Relaxed structures from a DFT study of interstitial Rh in Si3N4 (P63/m)

They can include metastable forms, forms that only their symmetry keeps from distorting, and reference structures, such as a clean host or a free molecule. Many lattices were held, and may come from another functional. Learned potentials proposed many of the starting structures, and made any amorphous part.

A supercell with the defect (96 N, 1 Rh and 72 Si atoms, charge +1, net moment 2 μB), relaxed in HSE06:
169
Lattice="0 -13.173 0 11.4082 -6.5865 0 -3.8027 6.5865 11.6245" pbc="T T T"
N 8.629 -15.359 0.722
Si 5.396 -14.69 0.725
Si 10.024 -14.328 0.725
N 5.2 -12.966 0.722
N 1.388 -11.18 0.74
N 8.987 -11.194 0.722
Si -0.205 -10.495 0.748
Si 7.397 -10.501 0.725
N -0.005 -8.785 0.72
N 4.824 -8.758 0.727
N 7.61 -8.785 0.72
Si 1.591 -8.111 0.729
Si 9.191 -8.102 0.748
Si 6.229 -7.74 0.729
N 1.411 -6.386 0.727
N 8.989 -6.38 0.739
N 5.173 -4.616 0.727
Si 3.588 -3.909 0.729
N 1.032 -2.199 0.74
N 3.803 -2.19 0.72
Si 2.421 -1.162 0.748
N 10.39 -17.592 2.186
Si 7.815 -15.847 2.178
N 6.232 -15.14 2.173
N 2.386 -13.375 2.186
N 9.995 -13.38 2.173
Si 5.185 -12.017 2.178
Si 9.817 -11.655 2.178
Si 2.218 -11.647 2.195
N 3.807 -10.975 2.18
N 6.589 -11 2.173
Si 4.016 -9.258 2.182
N 2.428 -8.559 2.18
N 10.04 -8.552 2.186
N 6.197 -6.791 2.18
Si 1.383 -5.436 2.182
Si 8.978 -5.429 2.195
Si 6.01 -5.066 2.182
N 0 -4.396 2.18
N 2.782 -4.41 2.18
N 7.601 -4.389 2.18
Si 0.212 -2.683 2.195
N 8.625 -15.349 3.627
Si 5.393 -14.693 3.626
Si 10.028 -14.329 3.626
N 5.211 -12.969 3.627
N 1.376 -11.201 3.641
N 8.98 -11.202 3.627
Si -0.21 -10.499 3.641
Si 7.395 -10.497 3.626
N 0 -8.784 3.629
N 4.823 -8.761 3.633
N 7.606 -8.781 3.629
Si 1.593 -8.108 3.634
Si 9.197 -8.106 3.641
Si 6.225 -7.74 3.634
N 1.409 -6.383 3.633
N 9.012 -6.381 3.641
N 5.176 -4.615 3.633
Si 3.59 -3.912 3.634
N 1.02 -2.177 3.641
N 3.802 -2.195 3.629
Si 2.422 -1.155 3.641
Si 5.184 -12.018 5.077
Si 2.213 -11.653 5.092
N 3.804 -10.978 5.089
N 6.585 -10.996 5.077
Si 4.016 -9.262 5.085
N 2.43 -8.558 5.085
N -1.408 -6.792 5.077
N 6.196 -6.79 5.085
Si 1.38 -5.433 5.085
Si 8.985 -5.431 5.092
Si -1.592 -5.067 5.078
Si 6.013 -5.065 5.085
N -0.001 -4.392 5.09
N 2.782 -4.412 5.085
N 7.606 -4.389 5.089
Si 0.21 -2.676 5.092
Si 7.816 -2.674 5.077
N -1.375 -1.972 5.091
N 6.23 -1.972 5.077
N 2.395 -0.205 5.091
N -1.02 2.176 5.091
N 8.622 -15.34 6.533
N 5.22 -12.971 6.533
N 1.374 -11.207 6.545
N 8.973 -11.208 6.533
Si -0.209 -10.499 6.541
Si 7.393 -10.489 6.524
N 0.004 -8.785 6.538
N 4.823 -8.763 6.539
N 7.605 -8.777 6.538
Si 1.596 -8.107 6.537
Si 9.197 -8.105 6.541
Si -1.373 -7.745 6.524
Si 6.223 -7.738 6.537
N 1.407 -6.382 6.539
N 9.018 -6.38 6.545
N 5.178 -4.614 6.539
Si 3.59 -3.915 6.537
N 1.016 -2.173 6.545
N 3.799 -2.198 6.538
Si 5.388 -1.526 6.523
Si 2.421 -1.156 6.541
Si 5.185 -12.011 7.97
N 3.803 -10.983 7.998
N 6.574 -10.974 7.979
Si 4.017 -9.264 7.989
N 2.433 -8.557 7.992
N -1.384 -6.793 7.979
N 6.194 -6.787 7.992
Si 1.376 -5.434 7.989
Si -1.587 -5.071 7.971
Si 6.014 -5.062 7.989
N -0.005 -4.389 7.999
N 2.781 -4.415 7.992
N 7.61 -4.388 7.998
Si 0.208 -2.672 7.994
Si 7.809 -2.677 7.97
N -1.382 -1.979 7.997
N 6.217 -1.993 7.978
N 2.405 -0.207 7.996
Si -2.419 1.155 7.994
Si 2.21 1.516 7.993
N -1.023 2.185 7.996
Si 7.376 -10.469 9.425
N 0.008 -8.787 9.449
N 4.83 -8.773 9.445
N 7.606 -8.773 9.449
Si 1.601 -8.106 9.442
Si -1.347 -7.74 9.425
Si 6.219 -7.734 9.441
N 1.396 -6.383 9.445
N -2.459 -4.661 9.442
N 5.182 -4.604 9.445
Si 3.588 -3.92 9.441
N 1.014 -2.171 9.447
N 3.794 -2.2 9.448
Si 5.378 -1.55 9.425
Si -2.206 -1.514 9.447
Si 2.414 -1.154 9.447
N -2.388 0.206 9.447
N 5.267 0.203 9.441
N 1.373 1.964 9.447
Si -0.207 2.667 9.447
N -2.809 4.46 9.441
Rh 7.605 -13.173 10.172
Si 5.15 -12.019 10.917
N 3.795 -10.972 10.894
N 6.611 -11.045 10.9
Si 4.01 -9.254 10.896
N 2.43 -8.551 10.896
N -1.463 -6.788 10.901
N 6.19 -6.794 10.896
Si 1.389 -5.433 10.896
Si 6.009 -5.073 10.896
Si -1.576 -5.036 10.918
N 0.008 -4.386 10.894
N 2.788 -4.416 10.896
N 7.605 -4.401 10.894
Si 0.215 -2.667 10.901
Si 7.835 -2.704 10.918
N -1.38 -1.983 10.898
N 6.26 -1.925 10.9
N 2.407 -0.204 10.898
Si -2.417 1.147 10.901
Si 2.202 1.52 10.901
N -1.027 2.186 10.898
